monoclinic ordered In0.5Al0.25Ga0.25Se (C2, no. 5) / GGA-PBEsol / mean distance from the Se site to its 2 nearest neighbours: 2.418 Å
monoclinic TaNSe (C2/m, no. 12) / HSE06 / mean distance from the Se site to its 2 nearest neighbours: 2.621 Å
monoclinic ordered In0.5Al0.5Se (C2/c, no. 15) / GGA-PBEsol / mean distance from the Se site to its 2 nearest neighbours: 2.414 Å
monoclinic ordered SrZn0.5Cd0.5OSe (Cm, no. 8) / r²SCAN / mean distance from the Se site to its 2 nearest neighbours: 2.614 Å
monoclinic Rb2AuCuSe2 (C2/m, no. 12) / HSE06 / mean distance from the Se site to its 2 nearest neighbours: 2.372 Å